Computed values

[DFT (LDA)] CaMgTe2 (space group R-3m, rhombohedral) (remark: without LO-TO splitting): ω_max(Γ) = 251 cm⁻¹
[DFT-HSE06] BaCdPt2Al (space group I-4m2, tetragonal): density of states N(E) averaged over approximately E_F ± 0.2 eV = 0.379 states/eV per atom
[DFT-r2SCAN] Li2CdGeSe2Te2 (space group Fmm2, orthorhombic), +1% biaxial strain in the (010) plane: theoretical E_g (direct) = 0.885 eV
[DFT (LDA)] ScCoFeGe2 (space group I-4m2, tetragonal), -0.75% biaxial strain in the (001) plane: density of states N(E) averaged over approximately E_F ± 0.2 eV = 0.667 states/eV per atom, energy relative to the unstrained structure = 1.481 meV atom⁻¹, average in-plane stress (tensile positive) = -1.754 GPa